We ran r²SCAN+rVV10 on Im-3m Mo(100) on I4/mmm Ba2SnO4(001) (remark: this method failed a lab check: work of separation) and found that its work of separation is 1.11 J/m². We ran r²SCAN+rVV10 with HSE06 band edges on BaPdS<sub>2</sub> (110)/SrSb<sub>2</sub>O<sub>6</sub> (11-20) and found that its valence offset (film less substrate) is 3.04 eV and its conduction offset (film less substrate) is -0.609 eV. When S5 Sc7 Si1 [Cmcm] is calculated with DFT-r2SCAN, the shear modulus is 56 GPa and the Young's modulus is 141 GPa. When the Ta<sub>2</sub>C (0001) (anti-CdI2 type)–NiAl (110) interface is calculated with r²SCAN+rVV10, the work of separation is 4.43 J/m², the work of adhesion (at most twice the metal's surface energy) is 4.00 J/m², the contact angle is 0 degrees and the spacing is 2.15 Å. We ran r²SCAN+rVV10 with HSE06 band edges on Ti<sub>2</sub>AlC (0001)/cubic C (100), fit 2 (remark: this method failed a lab check: a barrier's change between two metals on one substrate) and found that its electron barrier is 3.93 eV and its hole barrier is 1.37 eV. We ran r²SCAN+rVV10 on V<sub>3</sub>S (110) grown on Rh (111) and found that its work of separation is 4.43 J/m², its shortest distance across is 2.43 Å and its contact potential is -1.70 eV. We ran DFT-r2SCAN on As1 Cu1 Ge1 Zr1 [P4/nmm] and found that its bulk modulus is 126 GPa. We ran r²SCAN+rVV10 on ErMg (110) grown on Ca<sub>2</sub>Ge (011) and found that its shortest distance across is 3.03 Å and its interface dipole is 1.69 eV. We ran r²SCAN+rVV10 with HSE06 band edges on YGa<sub>2</sub> (11-20)/Mg<sub>3</sub>BN<sub>3</sub> (10-10) (remark: this method failed a lab check: a barrier's change between two metals on one substrate) and found that its electron barrier is 0.723 eV and its hole barrier is 1.85 eV. When amorphous PYO<sub>4</sub> on top of 4H-SiC is calculated with r²SCAN with hybrid band edges (remark: a learned potential made the glass; this method failed a lab check: barrier for electrons), the electron barrier is 2.54 eV. When Ir (100) grown on InAs (100) is calculated with r²SCAN+rVV10, the shortest distance across is 2.47 Å and the interface dipole is 0.00965 eV. When Au (111) grown on RbTmS<sub>2</sub> (0001), fit 2 is calculated with r²SCAN+rVV10 (remark: this method failed a lab check: work of separation), the work of separation is 0.458 J/m².